First-principles data

r2SCAN+rVV10 run on monoclinic AsTe2 (#14) finished: volume = 31.0 Å³ per atom
DFT-r2SCAN run on Zr5Si3B (P63/mcm) finished: shear modulus = 101 GPa, Young's modulus = 244 GPa
r2SCAN+rVV10 run on CdGa6As4Se4 (F-43m), (110) surface (remark: may be polar) finished: surface energy = 0.65 J/m²
DFT-r2SCAN run on orthorhombic Tl2SiO3 (#36) finished: electronic permittivity by r2SCAN = 4.55
DFT-r2SCAN run on trigonal Mg6Pd3Sn (#164) finished: plasma energy in r2SCAN = 4.77 eV, resistivity at 300 K of a square wire 8 nm wide in r2SCAN = 24.8 μΩ cm, phonon-limited resistivity at 77 K by Ziman's formula in r2SCAN = 2.08 μΩ cm, Drude lifetime of the electrons at 300 K in r2SCAN = 16.6 fs, rise of the phonon-limited resistivity with temperature at 300 K in r2SCAN = 0.365 % per K, ratio of the highest to the lowest resistivity by direction in r2SCAN = 1.39
r2SCAN+U run on tetragonal Mg30FeVO32 (#123) finished: bulk modulus = 168 GPa
strained cells' stresses (r2SCAN+rVV10) run on tetragonal Zn4SbPI2 (#121), temperature: 900, bands: hse06, carriers: electrons, doping: 19 finished: longitudinal modulus, as AMSET was given it = 72 GPa
r2SCAN+rVV10 run on tetragonal KSrP (102) (#129) finished: surface energy = 0.45 J/m²
DFT-HSE06 run on K3NaLi2P18 (P1) finished: formation energy = -0.36 eV per atom
DFT-r2SCAN run on orthorhombic Gd3GaO6 (#36) finished: bulk modulus = 145 GPa
DFT-r2SCAN run on trigonal Ni2V2TeSeBr4 (#156) finished: density = 5.02 g/cm³, energy above competing phases = 28 meV/atom, cohesive energy = 3.73 eV/atom, states at Fermi level = 0.30 per eV per atom
DFT-r2SCAN run on trigonal Nd3HgHf3SbO14 (#152) finished: shear modulus = 91 GPa, Young's modulus = 233 GPa
DFT-PBEsol run on monoclinic Ag2Zn2Fe(PO4)3 (#9) finished: formation energy = -1.69 eV per atom
Boltzmann equation in r2SCAN, with Hf's mass set to 45 run on orthorhombic Hf3CO4 (#63), temperature: 300, mass of: Hf, mass: 45.0 finished: mean lattice thermal conductivity at 300 K by the Boltzmann equation in r2SCAN, with one element's mass changed = 17.27 W/(m K), lattice thermal conductivity in its best direction at 300 K by the Boltzmann equation in r2SCAN, with one element's mass changed = 18.67 W/(m K), lattice thermal conductivity in its worst direction at 300 K by the Boltzmann equation in r2SCAN, with one element's mass changed = 15.41 W/(m K), ratio of the best direction's lattice thermal conductivity to the worst's at 300 K by the Boltzmann equation in r2SCAN, with one element's mass changed = 1.21, mean lattice thermal conductivity with one isotope of each element at 300 K by the Boltzmann equation in r2SCAN, with one element's mass changed = 17.30 W/(m K), mean width of the phonons, as a share of their frequency, at 300 K by the Boltzmann equation in r2SCAN, with one element's mass changed = 1.10 %
DFT-r2SCAN run on orthorhombic Gd2AsO2 (#64) finished: volume = 19.6 Å³ per atom
DFT-r2SCAN run on hexagonal CsSiAsTe (#186), temperature: 300 finished: lattice thermal conductivity along c at 300 K by the Boltzmann equation in r2SCAN = 1.84 W/(m K)